Simulation summary

| formula | symmetry | system | experiment | method | remark | result |
|---|---|---|---|---|---|---|
| Ca2Mo3O8 | P-1 | - | - | r2SCAN+U | - | Mo–O nearest-neighbor distance 1.92 Å; Ca–O nearest-neighbor distance 2.32 Å |
| tetragonal potassium gold selenide KAuSe2 | P4/mbm, tetragonal | - | - | r2SCAN + spin-orbit coupling | The undoped crystal's own electrons and holes change the coefficient by 10 μV/K or more up to 10¹⁹ per cm³ at 900 K, and the second set's often at heavier doping and lower temperature too. Those values, of which some even have their sign reversed, hang on the gap, and on giving electrons and holes the same relaxation time. r2SCAN usually makes a gap too narrow. HSE06 gives these bands a gap of 1.60 eV | 600 K conductivity-to-relaxation-time ratio (undoped) 0.0014 ×10¹⁸ per Ω m s; 900 K conductivity-to-relaxation-time ratio (undoped) 0.059 ×10¹⁸ per Ω m s |
| IrSb3 | Im-3 | - | - | r²SCAN | - | 1D u_rms(Ir) at 0 K 0.027 Å; 1D u_rms(Sb) at 0 K 0.033 Å |
| BaPd(SO4)2 | C2/m | - | - | r²SCAN | - | frequency of the highest polar LO mode 1288 cm^-1 |
| monoclinic Y2O4 | C2/m, monoclinic | T/K = 600 | - | r²SCAN | - | cubic anharmonic force as a percentage of the harmonic force at classical thermal displacements 25; Γ_4ph as a percentage of Γ_total for heat-carrying phonons 7; wave-like tunneling share of κL in percent 4 |
| cubic hafnium germanide HfGe | Fm-3m, cubic | - | - | r²SCAN | - | superconducting Tc for a Coulomb pseudopotential of 0.10 0.00 K; superconducting Tc for a Coulomb pseudopotential of 0.16 0.00 K |
| orthorhombic Mg2OS | Pmmn, orthorhombic | - | - | r²SCAN | - | high-frequency dielectric constant ε∞ 4.14; ε_ionic 10.0; index of refraction 2.04; double refraction 0.077; R (below Eg) 0.116; electronic polarizability volume 6.77 Å³ per formula unit |
| rhombohedral zinc selenide ZnSe | R3m, rhombohedral | electrons | - | HSE06 + spin-orbit coupling | - | Seebeck coefficient at 600 K and a carrier concentration of 1e+18 cm⁻³ -330 μV K⁻¹; Seebeck coefficient at 600 K and a carrier concentration of 1e+19 cm⁻³ -151 μV K⁻¹; Seebeck coefficient at 600 K and a carrier concentration of 1e+20 cm⁻³ -45 μV K⁻¹ |
| tetragonal magnesium nickel oxide MgNiO2 | P4/mmm, tetragonal | T/K = 300 | - | r2SCAN+U | - | cubic anharmonic force as a percentage of the harmonic force at classical thermal displacements 15; Γ_4ph as a percentage of Γ_total for heat-carrying phonons 7; wave-like tunneling share of κL in percent 1 |
| Cr3Ge | Pm-3n | at 600 K | - | r²SCAN | - | ω at 50% κph accumulation 134 cm^-1; ω at 90% κph accumulation 236 cm^-1 |
| orthorhombic La-Pd compound LaPd | Cmcm, orthorhombic | - | - | r²SCAN | - | temperature derivative of thermal pressure in the a direction at 300 K 2.4 MPa/K; ∂Pb/∂T at constant strain at 300 K 2.8 MPa/K; thermal pressure coefficient along the c axis at 300 K 3.0 MPa/K |
| rhombohedral tin selenide SnSe2 | R-3m, rhombohedral | electrons | - | r2SCAN + spin-orbit coupling | The undoped crystal's own electrons and holes change the coefficient by 10 μV/K or more up to 10¹⁸ per cm³ at 600 K and up to 10¹⁹ at 900 K, and the second set's often at heavier doping and lower temperature too. Those values hang on the gap, and on giving electrons and holes the same relaxation time. r2SCAN usually makes a gap too narrow. HSE06 gives these bands a gap of 0.95 eV | Seebeck coefficient at 900 K and a carrier concentration of 1e+18 cm⁻³ -167 μV K⁻¹; Seebeck coefficient at 900 K and a carrier concentration of 1e+19 cm⁻³ -263 μV K⁻¹; Seebeck coefficient at 900 K and a carrier concentration of 1e+20 cm⁻³ -216 μV K⁻¹; Seebeck coefficient at 900 K and a carrier concentration of 1e+21 cm⁻³ -74 μV K⁻¹ |
| Ag3MnSc3S8 | R-3m | - | - | r²SCAN | has imaginary modes; without LO-TO splitting | maximum zone-center phonon frequency (no LO-TO splitting) 332 cm^-1 |
| tetragonal lithium rhodium hydride Li4RhH5 | I4/mmm, tetragonal | holes | - | r2SCAN + spin-orbit coupling | The undoped crystal's own electrons and holes change the coefficient by 10 μV/K or more up to 10²¹ per cm³ at 300 K, up to 10²¹ at 600 K and up to 10²¹ at 900 K, and the second set's often at heavier doping and lower temperature too. Those values, of which some even have their sign reversed, hang on the overlap, and on giving electrons and holes the same relaxation time. r2SCAN can close a real gap | Seebeck coefficient at 300 K and a carrier concentration of 1e+18 cm⁻³ -1 μV K⁻¹; Seebeck coefficient at 300 K and a carrier concentration of 1e+19 cm⁻³ -1 μV K⁻¹; Seebeck coefficient at 300 K and a carrier concentration of 1e+20 cm⁻³ -1 μV K⁻¹; Seebeck coefficient at 300 K and a carrier concentration of 1e+21 cm⁻³ -1 μV K⁻¹ |
| CaPtGeO6 | P-31c | at 600 K | - | r²SCAN | - | median phonon group velocity (heat-carrying modes, minimum-κ direction) 1.8 km/s; median phonon lifetime (heat-carrying modes, minimum-κ direction) 6.6 ps |
| rhombohedral SnSiO3 | R-3, rhombohedral | electrons | - | r2SCAN + spin-orbit coupling | - | Seebeck coefficient at 900 K and a carrier concentration of 1e+18 cm⁻³ -728 μV K⁻¹; Seebeck coefficient at 900 K and a carrier concentration of 1e+19 cm⁻³ -529 μV K⁻¹; Seebeck coefficient at 900 K and a carrier concentration of 1e+20 cm⁻³ -331 μV K⁻¹; Seebeck coefficient at 900 K and a carrier concentration of 1e+21 cm⁻³ -136 μV K⁻¹ |
| hexagonal zinc molybdenum oxide Zn2Mo3O8 | P63mc, hexagonal | electrons | - | HSE06 + spin-orbit coupling | The electrons are so heavy that they may hop rather than move in bands, which the calculation assumes | maximum PF/τ at 300 K 17 ×10¹⁰ W/(m K² s); maximum PF/τ at 600 K 14 ×10¹⁰ W/(m K² s); maximum PF/τ at 900 K 13 ×10¹⁰ W/(m K² s) |
| hexagonal lithium tantalum oxide LiTaO2 | P63/mmc, hexagonal | T/K = 600 | - | r²SCAN | - | median phonon group velocity (heat-carrying modes, minimum-κ direction) 3.4 km/s; median phonon lifetime (heat-carrying modes, minimum-κ direction) 18 ps |
| hexagonal cadmium telluride CdTe | P6422, hexagonal | - | CdTe (F-43m): electronic permittivity 7.3; CdTe (zincblende, F-43m): refractive index 2.6 (infrared) | HSE06 | - | high-frequency dielectric constant ε∞ 9.33; index of refraction 3.05; double refraction 0.301; R (below Eg) 0.257; electronic polarizability volume 10.8 Å³ per formula unit |
| orthorhombic Be2PN3 | Cmc21, orthorhombic | - | - | r²SCAN | - | refractive index for polarisation parallel to the a-axis 2.076; refractive index nb (E ∥ b) 2.063; refractive index nc (E ∥ c) 2.114 |
| Dy2O2Te | I4/mmm | holes | - | HSE06 | - | Seebeck coefficient at 600 K and a carrier concentration of 1e+18 cm⁻³ 680 μV K⁻¹; Seebeck coefficient at 600 K and a carrier concentration of 1e+19 cm⁻³ 482 μV K⁻¹; Seebeck coefficient at 600 K and a carrier concentration of 1e+20 cm⁻³ 284 μV K⁻¹; Seebeck coefficient at 600 K and a carrier concentration of 1e+21 cm⁻³ 99 μV K⁻¹ |
| monoclinic Sr6TeSe2S3 | C2/m, monoclinic | T/K = 300 | - | r2SCAN+rVV10 | - | median heat-carrier MFP 44 nm; median group speed of heat-conducting phonon modes 2.3 km/s; median lifetime of the phonons responsible for heat conduction 18 ps |
| rhombohedral strontium calcium cobalt oxide Sr3CaCoO6 | R-3c, rhombohedral | - | - | r2SCAN+U | - | rms vibrational amplitude of strontium in the c direction at 298 K 0.075 Å; root mean square atomic displacement (Sr, ⊥ c, 298 K) 0.073 Å; rms vibrational amplitude of calcium in the c direction at 298 K 0.061 Å; root mean square atomic displacement (Ca, ⊥ c, 298 K) 0.075 Å; rms vibrational amplitude of cobalt in the c direction at 298 K 0.055 Å; root mean square atomic displacement (Co, ⊥ c, 298 K) 0.058 Å |
| C8H6CdClN3O3S | P21 | holes | - | r2SCAN + spin-orbit coupling | - | Seebeck coefficient at 300 K and a carrier concentration of 1e+18 cm⁻³ 671 μV K⁻¹; Seebeck coefficient at 300 K and a carrier concentration of 1e+19 cm⁻³ 473 μV K⁻¹; Seebeck coefficient at 300 K and a carrier concentration of 1e+20 cm⁻³ 275 μV K⁻¹; Seebeck coefficient at 300 K and a carrier concentration of 1e+21 cm⁻³ 79 μV K⁻¹ |
| orthorhombic cesium erbium zinc telluride CsErZnTe3 | Cmcm, orthorhombic | T/K = 300 | - | r2SCAN+rVV10 | - | median heat-carrier MFP 17 nm; median group speed of heat-conducting phonon modes 1.4 km/s; median lifetime of the phonons responsible for heat conduction 12 ps |
| rhombohedral SrZnS2O8 | R-3, rhombohedral | T/K = 300 | - | r²SCAN | - | median heat-carrier MFP 6.6 nm; median group speed of heat-conducting phonon modes 2.5 km/s; median lifetime of the phonons responsible for heat conduction 2.3 ps |
| cubic ordered In0.875Ga0.125P | F-43m, cubic | holes | - | HSE06 + spin-orbit coupling | - | Seebeck coefficient at 300 K and a carrier concentration of 1e+18 cm⁻³ 508 μV K⁻¹; Seebeck coefficient at 300 K and a carrier concentration of 1e+19 cm⁻³ 315 μV K⁻¹; Seebeck coefficient at 300 K and a carrier concentration of 1e+20 cm⁻³ 149 μV K⁻¹; Seebeck coefficient at 300 K and a carrier concentration of 1e+21 cm⁻³ 46 μV K⁻¹ |
| rhombohedral ordered ZnSe0.75S0.25 | R3m, rhombohedral | - | - | r2SCAN + spin-orbit coupling | - | intrinsic carrier concentration at 900 K 3e+14 cm⁻³ |
| tetragonal ordered In0.5Ga0.5S | I4/mcm, tetragonal | - | - | r2SCAN + spin-orbit coupling | The undoped crystal's own electrons and holes change the coefficient by 10 μV/K or more up to 10²⁰ per cm³ at 300 K, up to 10²⁰ at 600 K and up to 10²⁰ at 900 K, and the second set's often at heavier doping and lower temperature too. Those values, of which some even have their sign reversed, hang on the overlap, and on giving electrons and holes the same relaxation time. r2SCAN can close a real gap. HSE06 gives these bands no gap | ratio of a-axis electrical conductivity to relaxation time at 300 K without doping 4.7 ×10¹⁸ per Ω m s; ratio of a-axis electrical conductivity to relaxation time at 600 K without doping 6.0 ×10¹⁸ per Ω m s; ratio of a-axis electrical conductivity to relaxation time at 900 K without doping 7.7 ×10¹⁸ per Ω m s; σcc/τ at zero doping and T = 300 K 20 ×10¹⁸ per Ω m s; σcc/τ at zero doping and T = 600 K 27 ×10¹⁸ per Ω m s; σcc/τ at zero doping and T = 900 K 37 ×10¹⁸ per Ω m s |
| trigonal zirconium tin oxide ZrSn2O6 | P-31m, trigonal | - | - | r²SCAN | - | Fröhlich polaron constant α of conduction electrons 1.50; binding energy of the electron polaron 118 meV; effective mass of the electron polaron 0.54 mₑ; mean energy of the longitudinal polar phonons 77 meV |
| inverse spinel Mg2TiO4 | Imma | - | - | r²SCAN | - | Ti–O nearest-neighbor distance 1.92 Å; Mg–O nearest-neighbor distance 1.96 Å |
| rhombohedral AlGeS | R-3m, rhombohedral | electrons | - | HSE06 + spin-orbit coupling | - | maximum PF/τ at 300 K 15 ×10¹⁰ W/(m K² s); maximum PF/τ at 600 K 41 ×10¹⁰ W/(m K² s); maximum PF/τ at 900 K 79 ×10¹⁰ W/(m K² s) |